At the rev-vdW-DF2 level, the band of the O-H stretch of hydrogen-bonded OH bonded to three Al (5 modes per cell) on hydroxylated alpha-Al2O3 (1-102) carrying 4.1 × 10¹⁴ terminal and 4.1 × 10¹⁴ bridging OH per cm² (1.2 nm² cell) (remark: such values missed their lab check in r2SCAN+rVV10) shows an ω_harm (intensity-weighted mean) of 2675 cm-1.
At the scalar-relativistic PBE0 level, a single gas-phase pair of neutral Ge and Ir atoms (lowest electronic state found, classical scattering by the repulsive part of the potential, by centre-of-mass energy) (remark: not checked against measurements) shows a momentum-transfer cross section at 100 eV of 4.59 Å², a momentum-transfer cross section at 300 eV of 3.01 Å², a momentum-transfer cross section at 1000 eV of 1.71 Å² and a momentum-transfer cross section at 3000 eV of 0.959 Å².
At the DFT-HSE06 level, an interstitial N2 molecule in amorphous In-Ga oxide (In:Ga = 3:1) (Fermi level at the conduction band minimum, against N2 gas) (remark: a learned potential made the glass; not checked against measurements; without dispersion) shows a site-to-site standard deviation of the formation energy E_f in the 0 charge state (sites beside voids) of 0.24 eV.
According to rev-vdW-DF2, CH2N(C)CHC/δ-Ni2Si(100) (Ni-terminated, axes b < a < c) has an adsorbate net charge from Bader charge analysis of -1.51 e, a change in work function due to adsorption of one adsorbate per 1.05 nm² of -0.18 eV and a top harmonic vibrational frequency of the adsorbed species of 3068 cm-1.
At the DFT-r2SCAN level, a Zn atom (bonded to 4 O; 3.28 Å from the defect) at an O vacancy holding two H (charge +2; as one H on metal and a hydroxyl; the missing O was bonded to 2 In and 1 Zn; nearest metals In at 2.1 Å, Zn at 2.1 Å, In at 2.2 Å, Ga at 2.9 Å and Zn at 3.4 Å) in a-InGaZnO4 cooled at a rate of 3 × 10¹² K/s (remark: not checked against measurements; a learned potential made the glass; without the cell's charged background, about 0.2 eV higher per unit of positive charge; with the core hole its sign may differ) shows an initial-state contribution to the Zn 1s binding energy shift from the average over Zn atoms in the defect-free film of -0.11 eV and an initial-state Zn 1s core-level shift (CLS) from the same atom's binding energy in the pristine structure of 0.02 eV.
At the transition-state theory on HSE06-D3(BJ)//r²SCAN+rVV10 level, the reaction O-H* + Mo(NtBu)2(NMe2)2 → O-Mo(NtBu)2(NMe2)* + HNMe2 (Mo(NtBu)2(NMe2)2 = bis(tert-butylimido)bis(dimethylamido)molybdenum) at a full inhibitor layer of bis(dimethylamino)dimethylsilane (bound by SiMe2(NMe2)2 + H* → SiC4H12N* + C2H7N; 2.1 per nm²) on amorphous SiO2 surface with an OH density of 4.1 nm⁻² (1.45 nm² cell, gas at 10 Pa) (remark: not checked against measurements; from a constrained structure, not a true saddle; one patch of a glass that a learned potential made; the slab has a lower form; with estimated vibrations) shows a lg(r_net / s⁻¹) per site, competing pathways excluded, T = 150 °C of -10.7, a lg(r_net / s⁻¹) per site, competing pathways excluded, T = 250 °C of -10.2 and a lg(r_net / s⁻¹) per site, competing pathways excluded, T = 350 °C of -9.8.
According to DFT-r2SCAN, an O atom (bonded to 2 Ga and 1 Zn; 3.25 Å from the defect) at an O vacancy (charge 0; the missing O was bonded to 1 Ga and 3 Zn; nearest metals Ga at 1.6 Å, Zn at 1.8 Å, Zn at 2.5 Å, Zn at 2.7 Å and Ga at 3.6 Å) in a-GaZnO (Ga:Zn = 1:1) (remark: not checked against measurements; a learned potential made the glass; with the core hole its sign may differ) has an initial-state contribution to the O 1s binding energy shift from the average over O atoms in the defect-free film of -0.32 eV and an initial-state O 1s core-level shift (CLS) from the same atom's binding energy in the pristine structure of -0.01 eV.
According to transition-state theory on optB88-vdW//r²SCAN+rVV10, the reaction CH3O3S* → CH3O2S* + O* at a full inhibitor layer of methanesulfonic acid (bound by MeSO3H → CH3SO3* + ½ H2; 5.4 per nm²) on clean Cu(111) surface (1.48 nm² cell) (remark: r2SCAN+rVV10 missed its lab check on layers' densities and losses; other bonds change too; the products may lie far above their lowest places) has a log10 of the reverse rate constant in s⁻¹ at 250 °C of 5.9.
According to optB88-vdW//r²SCAN+rVV10, bis(cyclopentadienyl)ruthenium adsorbed on a full inhibitor layer of aniline (bound by aniline → C6H6N* + ½ H2; 4.5 per nm²), less one molecule per cell, on TiN (100), bare (1.78 nm² cell) (remark: not checked against measurements) has a molecular ΔE_ads (negative for binding) of -1.50 eV.
At the rev-vdW-DF2 level, Ti(C2H5)CpCl2 adsorbed on Al-terminated Al3Ti(110) (remark: this method missed its lab check; a bond is so stretched that an adsorbate may be little more than its pieces) shows a formation energy referenced to solid Ti and gas-phase CH4, HCl and H2 of 2.60 eV.
At the PBEsol at r²SCAN's lattice level, interstitial H in 4H-SiC in P63mc (4H polytype, charge -1, C3v symmetry, local vibrational mode: the highest of 2) shows a vibrational wavenumber in the harmonic approximation using a cell with 96 sites and a single k point of 1453 cm-1.
At the HSE06-D3(BJ)//r²SCAN+rVV10 level, the etch step CHF3(g) → CHF2 (on 1 Ge) + F (on 1 Ge) (CHF3 breaking its C-F bond) on clean p(2×2)-reconstructed Ge(100) surface with buckled dimers (1.28 nm² cell) (remark: not checked against measurements) shows a binding energy of the reactant on the surface before reaction (negative if bound) of -0.22 eV and a ΔE from the separated reactants to the product of -1.13 eV.
At the CCSD(T)-corrected RPA+rSE//r²SCAN+rVV10 level, H2O/Si(100)-(2×1)-H (one H bonded to each dimer atom) (coverage 0.85 per nm², intact) (remark: not checked against measurements) shows an adsorption energy (negative if bound) of -0.21 eV.
According to DFT-r2SCAN, the Σ5 (110)/(7-10)[001] asymmetric tilt grain boundary in fcc Rh has a r_void,max (void center to nearest nucleus) of 2.19 angstrom.
According to ωB97M-V//ωB97X-D3(BJ), the gas-phase dissociation RuMeF2⁻ → RuMeF + F⁻ (remark: not checked against measurements) has an E_diss at 0 K of 3.28 eV.
At the r²SCAN+rVV10 level, the reaction Hf(NO3)4 → HfN4O12* (with its ring open) at a full inhibitor layer of butanethiol (bound by BuSH → C4H9S* + ½ H2; 5.7 per nm²), less one molecule per cell, on bare Ru(0001) (1.57 nm² cell) (remark: not checked against measurements; the inhibitors move aside, over an unknown barrier) shows a reaction energy from the separated reactants to the adsorbed products of -2.38 eV.
At the rev-vdW-DF2//r²SCAN+rVV10 level, the etch step NF3(g) → F (on 1 Si) + NF2 (on 1 Si) (NF3 breaking its N-F bond) on clean (010) surface of orthorhombic NiSi (Pnma setting with b < a and b < c) (1.13 nm² cell) (remark: not checked against measurements; the surface is metastable, as it has a lower form) shows a binding energy of the reactant on the surface before reaction (negative if bound) of -0.27 eV and a ΔE from the separated reactants to the product of -4.25 eV.
According to transition-state theory on r²SCAN+rVV10, the reaction Mo(PhEt)2 → C16H19Mo* + H* (by C-H scission; Mo(PhEt)2 = bis(ethylbenzene)molybdenum) at a full inhibitor layer of ethanol (bound by EtOH → C2H5O* + ½ H2; 5.9 per nm²) on bare Mo(110) (1.54 nm² cell, gas at 10 Pa) (remark: not checked against measurements; an unconfirmed saddle; assumes that the H is carried off; with estimated vibrations) has a lg(r_net / s⁻¹) per site, competing pathways excluded, T = 150 °C of -6.4, a lg(r_net / s⁻¹) per site, competing pathways excluded, T = 250 °C of -5.6 and a lg(r_net / s⁻¹) per site, competing pathways excluded, T = 350 °C of -5.0.
According to LAK on r²SCAN geometries, an O atom (bonded to 2 In and 1 Zn; 3.83 Å from the defect) at interstitial H (charge -1; as H on metal; nearest metals Zn at 1.7 Å, In at 2.0 Å, In at 2.6 Å, Zn at 3.0 Å and Ga at 3.1 Å) in amorphous 5:1:6 indium-gallium-zinc oxide (remark: such values missed their lab check; a learned potential made the glass; usually not the lowest form at this charge) has a C_Q(¹⁷O) of 5.30 MHz.
According to DFT-HSE06, a Nb-for-Hf substitution in monoclinic HfO2 (charge -1, spin 1, about C1 symmetry, nucleus: Hf with 7 O at 2.06 to 2.25 Å, 3.38 Å from the atom with the most spin) (remark: hardly checked against measurements for such a metal; the isotropic part lacks core polarization) has a smallest-magnitude principal value of the ¹⁷⁷Hf hyperfine tensor of 3.00 MHz, a hafnium-177 hyperfine interaction tensor eigenvalue with the middle absolute value of 3.27 MHz and a ¹⁷⁷Hf HFC principal value A_ii (greatest in magnitude) of 3.70 MHz.
At the r²SCAN+rVV10 level, initially bare NiAl(110), after adsorbing 4.3 I per nm² (0.92 nm² cell) shows a mean Bader charge (added I bonded to 1 Al and 2 Ni) of -0.45 e, a mean I-Ni bond length (added I bonded to 1 Al and 2 Ni) of 2.652 Å and a mean I-Al bond length (added I bonded to 1 Al and 2 Ni) of 2.876 Å.
According to RPBE//rev-vdW-DF2, the reaction CH2CCHCH* → C2H2* + CH2C* on Ir(111) has an E_a from the adsorbed reactant of 1.03 eV.
According to binary-encounter-Bethe (BEB) theory on Hartree-Fock orbitals with an ωB97M-V threshold, gaseous GeH3(SiMe3) (name: (trimethylsilyl)germane) (remark: not checked against measurements) has a maximum total electron-impact ionization cross section of 16.6 Å² and an electron impact energy at maximum σ_ion of 66 eV.
According to DFT-PBEsol, polar orthorhombic (Pca21) Hf0.5Zr0.5O2 with Ca on 3.12% of the cation sites and compensating vacancies on 1.56% of the O sites ((111) film at -1% biaxial strain, one quasi-random Zr16Hf15CaO63 cell, uniform polarization reversal with oxygen crossing the cation planes, through Pbcm) (remark: the same calculation in r2SCAN+rVV10 missed its lab check; real films switch at far lower fields) has a forward-switching intrinsic E_c, from the steepest gradient of the energy–polarization path of 18.3 MV/cm and an intrinsic coercive field from max. dE/dP along the path, backward switching of 17.5 MV/cm.
At the DFT-r2SCAN level, near-interfacial oxygen vacancy in the Al2O3/Al0.25Ga0.75N(0001) system (0.8 Å into the amorphous Al2O3 from interface 1, the Ga face, (0001), of Al0.25Ga0.75N against Al2O3, total charge +1, reaction: H in the O vacancy → the vacancy + H on a nearby anion) (remark: one path at one site in one model; not checked against measurements) shows an activation barrier in the forward direction of 1.98 eV, a reverse energy barrier of 0.60 eV and a reaction energy ΔE_r (E_FS − E_IS) of 1.38 eV.
According to rev-vdW-DF2, orthorhombic ZrP2 in Pnma (remark: not checked against measurements) has a harmonic formation enthalpy at 298 K relative to solid Zr and black P of -1.052 eV/atom.
According to rev-vdW-DF2, RhCp(CO) adsorbed on Si-terminated MnP-type RhSi(011) (axes b < a < c) (remark: this method missed its lab check) has a formation energy referenced to solid Rh and gas-phase CH4, H2O and H2 of 6.04 eV.
At the rev-vdW-DF2 level, Al(CH3)F surface species on an Al3Ta(110) slab with aluminum termination shows a d_min(Al–Ta), adsorbate Al to surface Ta of 2.69 angstrom, a shortest adsorbate-surface Al-Al bond length of 2.80 angstrom, a d_min(F–Al), adsorbate F to surface Al of 1.90 angstrom, a r(Al–C) within the adsorbate of 1.96 angstrom, a r(C–H) within the adsorbate of 1.10 angstrom and a r(Al–F) within the adsorbate of 1.86 angstrom.
According to rev-vdW-DF2, the reaction SiH2CH3* → SiHCH3* + H* on Si-terminated tetragonal WSi2(112) (remark: the saddle has no imaginary mode on a rigid slab) has a Si-H bond length in the transition state (breaking bond) of 2.00 angstrom, a Bader charge on the adsorbate in the transition state (net) of -0.39 e and a ZPVE correction to the forward barrier height of -0.03 eV.
At the ωB97M-V//ωB97X-D3(BJ) level, the gas-phase dissociative ionization e⁻ + SiMe3(nPr) → SiMe2(nPr) + CH3⁺ + 2 e⁻ (remark: not checked against measurements) shows a thermochemical threshold E_th(0 K) of 13.78 eV.
According to rev-vdW-DF2, an ordered monolayer of the thiol C11H24S (R-SH → RS* + ½ H2, R = undecyl) on bare Ag(111) surface (remark: this kind of calculation missed its lab check; without the metal adatoms that real thiolates bind) has a surface coverage that minimizes the energy per molecule (out of 3.97, 4.63 and 5.56) of 4.63 molecules/nm².
According to RPBE ΔSCF on r²SCAN+rVV10 geometries, a C atom (in C6H5S; bonded to H and 2 C, and to W of the surface; C-C 1.44 Å, C-surface W 2.53 Å; one of 2 alike) of reacted PhSH (split into C6H5S (on W) and H (on W)) on clean W(110) surface (coverage 0.88 per nm²) (remark: not checked against measurements; other products may be lower) has a core-level C 1s binding-energy shift (relative to C bonded to H and 2 C in gaseous PhSH, 1.39 and 1.40 Å from its heavy neighbours, after adding the adsorbate-free surface's work function) of -0.74 eV.